{"compound": "MoO3-II", "system": "F substitutional on O, 2e site (0.6, 0.25, 0.18), in equilibrium with the decomposition products of the host", "method": "r²SCAN+rVV10 with HSE06 band edges", "remark": "further charges may be stable", "formation energy with Fermi level at valence band top (charge +1) [eV]": -2.08, "formation energy with Fermi level at valence band top (charge 0) [eV]": 0.05}
{"compound": "Nb2B3", "space_group": "Cmcm, no. 63", "system": "dilute Si impurity", "method": "DFT-r2SCAN", "remark": "it replaces B", "heat of solution at saturation [eV]": 1.40, "change of volume [Å³ per solute atom]": 7.8}
{"compound": "In2Se2S", "space_group": "I41md, no. 109", "system": "H at an interstitial site", "method": "r²SCAN+rVV10 with HSE06 band edges", "unpaired electrons (charge +1)": 0.00, "unpaired electrons (charge 0)": 1, "unpaired electrons (charge -1)": 0.00}
{"compound": "BiO(IO3)", "space_group": "Pca21, no. 29", "system": "Mg substitutional on Bi", "method": "r²SCAN+rVV10 with HSE06 band edges", "unpaired electrons (charge +3)": 0.00, "unpaired electrons (charge +2)": 1, "unpaired electrons (charge +1)": 0.00, "unpaired electrons (charge -1)": 0.00}
{"compound": "Cd2BeO3(1 1 0) surface", "space_group": "Cmc21, no. 36", "system": "O termination above CdBeO", "method": "DFT-r2SCAN", "outer atoms move out from slab middle (O) [Å]": -0.14}
{"compound": "PtIn6Ge2O9", "space_group": "Fm-3m", "system": "interstitial Ge", "method": "r²SCAN with HSE06 band edges", "remark": "further charges may be stable", "transition level above valence band (+4/+2) [eV]": 0.88, "transition level below conduction band (+4/+2) [eV]": 1.66, "transition level above valence band (+2/0) [eV]": 1.68, "transition level below conduction band (+2/0) [eV]": 0.87}
{"compound": "ZnPtF6", "space_group": "R-3", "system": "(01-12) surface, ending in half a plane of F over 2 F and ZnPt", "method": "DFT-r2SCAN", "surface energy [J/m²]": 0.4}
{"compound": "NaGaO2", "space_group": "Pna21", "system": "Mg on Ga's site", "method": "DFT-HSE06", "remark": "further charges may be stable", "transition level above valence band (+2/+1) [eV]": 0.12, "transition level below conduction band (+2/+1) [eV]": 4.54, "transition level above valence band (+1/0) [eV]": 0.70, "transition level below conduction band (+1/0) [eV]": 3.95, "transition level above valence band (0/-1) [eV]": 1.22, "transition level below conduction band (0/-1) [eV]": 3.44}
{"compound": "GaAl3O6", "space_group": "P-1", "system": "O vacancy, site 2i at 0.12 0.83 0.67, in the growth that favours it most", "method": "r²SCAN with HSE06 band edges", "remark": "further charges may be stable", "formation energy with Fermi level at valence band top (charge +2) [eV]": -3.49, "formation energy with Fermi level at valence band top (charge +1) [eV]": -0.65, "formation energy with Fermi level at valence band top (charge 0) [eV]": 2.08}
{"compound": "CaBi2Ta2O9", "space_group": "Cmc21, no. 36", "system": "Bi on the Ca site", "method": "DD-RSH-CAM", "remark": "further charges may be stable", "transition level above valence band (+1/0) [eV]": 4.79, "transition level below conduction band (+1/0) [eV]": 0.21}
{"compound": "Ba3Lu2O6(1 0 1) surface", "space_group": "I4/mmm, no. 139", "system": "LuO termination above O, from the bulk band edges", "method": "DFT-HSE06", "ionization potential [eV]": 4.8}
{"compound": "Ca2Cu2Ga(1 0 1) surface", "space_group": "Immm, no. 71", "system": "half a plane of Cu termination above Ca", "method": "DFT-r2SCAN", "work function [eV]": 3.3}
{"compound": "BiCoSe", "space_group": "P213", "system": "N on Se's site, in the growth that favours it most", "method": "r²SCAN with HSE06 band edges", "formation energy with Fermi level in mid gap [eV]": 3.79}
{"compound": "Sc2RuInC", "space_group": "P4/mmm", "system": "(110) surface, ending in half a plane of Sc over RuInC", "method": "DFT-r2SCAN", "work function [eV]": 2.6}
{"compound": "anatase TiO2", "system": "F at an interstitial site", "method": "r²SCAN with HSE06 band edges", "unpaired electrons (charge +3)": 0.00, "unpaired electrons (charge +2)": 1, "unpaired electrons (charge +1)": 0.00, "unpaired electrons (charge -1)": 0.00}
{"compound": "GeSb4S7", "space_group": "P21/m, no. 11", "system": "vacant Sb site, 2e site, x = 0.85, y = 0.25, z = 0.45, in the growth limit that most favours the defect", "method": "r²SCAN+rVV10 with HSE06 band edges", "remark": "further charges may be stable", "formation energy with Fermi level in mid gap [eV]": 1.10}
{"compound": "Tl2Au2P2Se6(1 0 0) surface", "space_group": "C2/m, no. 12", "system": "Tl termination above Se and 2 Se", "method": "r²SCAN+rVV10", "outer atoms move out from slab middle (Tl) [Å]": -0.47}
{"compound": "Ba0.095Pb0.905TiO3", "space_group": "P4mm", "system": "random alloy", "method": "DFT-r2SCAN", "volume [Å³ per atom]": 13}
{"compound": "bixbyite In2O3", "space_group": "Ia-3, no. 206", "system": "C substitutional on O complexed with a Si substitutional on In", "method": "DFT-HSE06", "remark": "the host may rearrange around C_O–Si_In(+7); C_O–Si_In(+7) may not be converged; C_O(+6) may not be converged", "binding energy (positive if they attract) (C_O(+6) + Si_In(+1) → C_O–Si_In(+7)) [eV]": -0.20}
{"compound": "CuMg2GaS4", "space_group": "I-42m, no. 121", "system": "electron self-trapping", "method": "DFT-r2SCAN", "remark": "no self-trapped carrier was found", "trapping energy [eV]": 0.00}
{"compound": "Ni2Ge3O8(0 0 1) surface", "space_group": "C2/m, no. 12", "system": "half a plane of Ge termination above O, from the bulk band edges", "method": "DFT-HSE06", "electron affinity [eV]": 3.4}
{"compound": "NaTb(SO4)2·H2O(11-20) surface", "space_group": "P3121, no. 152", "system": "2 H termination above O (out of 3 O) and 2 O, from the bulk band edges", "method": "DFT-HSE06", "remark": "4f levels left out", "ionization potential [eV]": 8.4}
{"compound": "IrAs1.5Sb1.5", "space_group": "Im-3", "system": "random alloy", "method": "DFT-r2SCAN", "energy of formation [eV per atom]": -0.4}
{"compound": "diamond-cubic Ge", "space_group": "Fd-3m, no. 227", "system": "S on a lattice site complexed with Si on a lattice site", "method": "DFT-r2SCAN", "lowest energy found relative to the nearest pair (charge +2, 4.01 Å apart) [eV]": -0.03, "lowest energy found relative to the nearest pair (charge +2, 4.71 Å apart) [eV]": -0.05, "lowest energy found relative to the nearest pair (charge +2, 5.68 Å apart) [eV]": -0.05}
{"compound": "ordered Hf0.25Zr0.75O2", "space_group": "P1, no. 1", "system": "neutral vacant Zr site, under Zr-rich growth conditions, 1a site at x = 0.53, y = 0.5, z = 0.06", "method": "DFT-r2SCAN", "defect formation energy [eV]": 15.5}
{"compound": "AlB2-type TaB2", "system": "dilute W impurity", "method": "DFT-r2SCAN", "remark": "it replaces Ta", "heat of solution at saturation [eV]": 0.94, "change of volume [Å³ per solute atom]": -1.1, "strongest binding with a neighbouring vacancy [eV]": 0.15}
{"compound": "EuPdH3", "space_group": "Pm-3m", "system": "(111) surface, ending in half a plane of Pd over EuH3", "method": "DFT-r2SCAN", "outer atoms move out from slab middle (Pd) [Å]": -0.61}
{"compound": "2H-WS2", "space_group": "P63/mmc", "system": "interstitial H next to interstitial H", "method": "DFT-r2SCAN", "binding energy (positive if they attract) (H_i(0) + H_i(0) → H_i–H_i(0)) [eV]": 2.69}
{"compound": "Co5Ni4(3 0 1) surface", "space_group": "I4/mmm, no. 139", "system": "Co5Ni4 termination above Co5Ni4", "method": "DFT-r2SCAN", "moment within spheres of topmost atoms (Ni) [μB]": 0.81, "moment within spheres of topmost atoms (Co) [μB]": 2.03}
{"compound": "HfNb3O6", "space_group": "R-3", "system": "Hf vacancy, in the growth that favours it most", "method": "r²SCAN with HSE06 band edges", "formation energy with Fermi level at valence band top (charge -4) [eV]": 8.45}
{"compound": "GaAlO3", "space_group": "Pna21, no. 33", "system": "vacant O site, site at 0.15 0.83 0.82, multiplicity 4, Wyckoff letter a", "method": "r²SCAN with HSE06 band edges", "remark": "further charges may be stable", "unpaired electrons (charge +2)": 0.00, "unpaired electrons (charge +1)": 1, "unpaired electrons (charge 0)": 0.00}
{"compound": "RhSn4(10-10) surface", "space_group": "P3121, no. 152", "system": "Sn termination above Rh", "method": "DFT-r2SCAN", "work function [eV]": 4.3}